{"compound": "SrTiO3(001) (tetragonal phase, TiO2 termination, no adsorbates)", "system": "etch step SF6(g) → 2 F (each on 1 Ti) + SF4 (on 1 Ti), where the SF4 is held only through its F, with no bond from its S to the surface (SF6 breaking its S-F bond), 1.21 nm² supercell", "method": "r²SCAN+rVV10", "fluorine-sulfur distance in the transition-state geometry, for the bond that breaks [Å]": 1.89, "ν_imag of the transition state (lower bound) [1/cm]": 452}